[DFT-r2SCAN] Ti5MnIr6 [P2/m]: ⟨V_Bader⟩(Ti) = 8.8 Å^3, ⟨V_Bader⟩(Mn) = 10.4 Å^3, ⟨V_Bader⟩(Ir) = 20.4 Å^3